{"formula": "orthorhombic CoNi2Si6", "sg": "Immm", "case": "+1% uniaxial strain parallel to [010]", "xc": "r2SCAN meta-GGA", "first-shell Co bond distance (max.) [Å]": 2.305, "average lateral strain [%]": -0.382}
{"formula": "rhombohedral Li2NbO6Ta", "sg": "R3", "xc": "RPBE", "directionally averaged hole effective mass (harmonic mean) [m0]": 1.978}